First-principles data

We ran HSE06 on r2SCAN geometries on the P-4m2 phase of InAlP2 with silicon substituted for 6.25% of its indium atoms (6.8×10²⁰ dopants per cm³) (ordered alloy, neutral dopants in a periodic supercell, undoped r2SCAN lattice parameters, without SOC) (remark: this method missed its lab check; the sampled k-points may miss some valleys) and found that its EF − EV is 2.477 eV, its optical (conductivity) effective mass of electrons is 0.440 m₀ and its ħω_p is 1.46 eV.

When InN in the P63mc structure containing 4.5×10²⁰ sulfur impurities per cubic centimeter on 1.39% of the nitrogen lattice positions (periodically repeated neutral dopants, lattice constants fixed at the undoped r2SCAN values, no SOC) is calculated with LAK on r2SCAN geometries (remark: the same calculation in HSE06 missed its lab check), the EF − EV is 1.535 eV, the optical band gap widening is 1.292 eV, the optical (conductivity) effective mass of electrons is 0.325 m₀ and the ħω_p is 1.37 eV.

We ran TASK on r2SCAN geometries on cubic BN (F-43m) with Si on 6.25% of the B sites (5.3×10²¹ cm⁻³) (periodic array of neutral dopants, at the undoped r2SCAN lattice, no spin-orbit coupling) (remark: the same calculation in HSE06 missed its lab check; the Fermi level is uncertain) and found that its EF − EV is 6.314 eV.

We ran r2SCAN on ZnO (space group P63mc) doped with 2.6×10²¹ cm⁻³ Bi (6.25% of the Zn sublattice) (periodically repeated neutral dopants, lattice constants fixed at the undoped r2SCAN values, no SOC) (remark: the same calculation in HSE06 missed its lab check; the Fermi level is uncertain) and found that its EF − EV is 2.846 eV and its optical band gap widening is 1.843 eV.

When Zn2SnO4 (P4122) with Ce on 6.25% of the Zn sites (1.5×10²¹ cm⁻³) (periodic array of neutral dopants, site beside 4 O, at the undoped r2SCAN lattice, site symmetry 2, no spin-orbit coupling) is calculated with LAK on r2SCAN geometries (remark: the same calculation in HSE06 missed its lab check), the EF − EV is 3.712 eV, the optical band gap widening is 1.443 eV, the optical (conductivity) effective mass of electrons is 0.482 m₀ and the ħω_p is 2.10 eV.

We ran TASK on r2SCAN geometries on InGaZnO4 (R3m) containing 1.4×10²¹ cm⁻³ of Te_In defects (11.1% of In sites) (layered Ga/Zn ordering, periodically repeated neutral impurities of Cs symmetry, r2SCAN lattice of the pure host crystal, spin-orbit coupling not included) (remark: the same calculation in HSE06 missed its lab check; another form is close in energy, and other methods may prefer it) and found that its EF − EV is 3.854 eV, its optical band gap widening is 1.198 eV, its optical (conductivity) effective mass of electrons is 0.526 m₀ and its ħω_p is 1.89 eV.

We ran r2SCAN on α-Ga2O3 (R-3c) with 1.56 % of the Ga atoms substituted by Zr, i.e. 6.5×10²⁰ Zr per cm³ (periodically repeated neutral dopants, lattice constants fixed at the undoped r2SCAN values, no SOC) (remark: the same calculation in HSE06 missed its lab check) and found that its EF − EV is 4.438 eV, its optical (conductivity) effective mass of electrons is 0.379 m₀ and its ħω_p is 1.53 eV.

When the P-4m2 phase of GaAlAs2 with tellurium substituted for 3.12% of its arsenic atoms (6.8×10²⁰ dopants per cm³) (ordered alloy, neutral dopants in a periodic supercell, undoped r2SCAN lattice parameters, without SOC) is calculated with LAK on r2SCAN geometries (remark: the same calculation in HSE06 missed its lab check; the sampled k-points may miss some valleys), the EF − EV is 2.187 eV, the optical band gap widening is 0.239 eV, the optical (conductivity) effective mass of electrons is 0.354 m₀ and the ħω_p is 1.63 eV.

When cubic SrTiO3 (Pm-3m) with F/(F+O) = 2.08% (1.0×10²¹ cm⁻³) (periodically repeated neutral dopants, lattice constants fixed at the undoped r2SCAN values, no SOC) is calculated with LAK on r2SCAN geometries (remark: the same calculation in HSE06 missed its lab check; forms that distort the whole host were lower), the EF − EV is 2.776 eV, the optical (conductivity) effective mass of electrons is 0.789 m₀ and the ħω_p is 1.35 eV.

When MgZnO2 (Pmc21) with Zr on 3.12% of the Mg sites (6.6×10²⁰ cm⁻³) (ordered alloy, periodic array of neutral dopants, at the undoped r2SCAN lattice, no spin-orbit coupling) is calculated with TASK on r2SCAN geometries (remark: the same calculation in HSE06 missed its lab check), the EF − EV is 4.667 eV, the optical band gap widening is 0.897 eV, the optical (conductivity) effective mass of electrons is 0.513 m₀ and the ħω_p is 1.89 eV.

When P-4m2 InAlP2 doped with 1.4×10^21 cm^-3 S on P sites (6.25% substitution) (ordered alloy, neutral dopants in a periodic supercell, undoped r2SCAN lattice parameters, without SOC) is calculated with LAK on r2SCAN geometries (remark: the same calculation in HSE06 missed its lab check; the Fermi level is uncertain; the sampled k-points may miss some valleys), the EF − EV is 2.704 eV.